First-principles data

* Hf₂S [P6₃/mmc], under biaxial strain of +1.5% in the (0001) plane: GW (G₀W₀@PBEsol) density of states within about 0.2 eV of the Fermi level 0.345 states/eV per atom
* WRu3In2 [P4/mmm]: r²SCAN density of states within about 0.2 eV of the Fermi level 0.585 states/eV per atom
* Pd₂AgZn₆ [P6̄2m]: HSEsol+SOC density of states within about 0.2 eV of the Fermi level 0.236 states/eV per atom
* Zr₄Cu [I4/mmm], using the Zr₄Ag cell parameters: r²SCAN density of states within about 0.2 eV of the Fermi level 0.998 states/eV per atom, Drude plasma energy (mean over directions) 2.894 eV, Drude plasma energy (along c) 2.459 eV, resistivity times mean free path, ρλ (mean over directions) 18.80 10⁻¹⁶ Ω m², resistivity times mean free path, ρλ (in the basal plane) 15.98 10⁻¹⁶ Ω m², resistivity times mean free path, ρλ (along c) 29.02 10⁻¹⁶ Ω m²